First-principles data

A Ga atom (bonded to 4 O; 3.70 Å from the defect) at an O vacancy holding one H (charge +1; as H on metal; the missing O was bonded to 2 Ga and 1 Zn; nearest metals Ga at 1.7 Å, Zn at 1.8 Å, Ga at 2.8 Å, Zn at 3.4 Å and Ga at 3.7 Å) in low-density a-InGaZnO₄ model with ρ = 5.24 g·cm⁻³ was studied in r2SCAN meta-GGA (remark: such values missed their lab check; a learned potential made the glass; the structure isn't a minimum in HSE06; includes a lasting rearrangement of the glass), where its quadrupole coupling C_Q of ⁷¹Ga equals -16.7 MHz and its field-gradient asymmetry η equals 0.46.